Calculated properties

formula & space group & case & method & calculated band gap [eV] \\
\hline
GaHgInTe4 & No. 82 & - & M05-2X & 3.75 \\
SrCu2Te2 & I4/mmm & - & DFT-HSE06 & 1.19 \\
magnesium aluminate & No. 63 & +1% uniaxial strain along [001] & GW (G0W0@r²SCAN) & 8.21 \\
BaB2SnO6 & R-3 & - & DFT-HSE06 & 5.72 \\
At3Cs2K & No. 164 & - & PBEsol0 & 4.49 \\
Ru2AgCu5 & P4/mmm & - & HISS+SOC & 0.00 \\
Al3NPAs & P3m1 & - & vdW-DF3-opt2 & 0.00 \\
Ac2Cl2SSe & No. 115 & - & RS-DDH & 4.93 \\